Calculated properties

Task: estimate the r2SCAN+rVV10 result for a tetragonal BaTiO$_3$(001) thin film (space group P4mm) with platinum (001) top and bottom electrodes shorted together (17 cation planes thick, ending in BaO, at -3% biaxial strain, fcc Pt strained to fit the film, single domain) (remark: not checked against measurements).
Answer: mean out-of-plane polar cation–anion displacement δ$_z$ in the bulk crystal 0.24 Å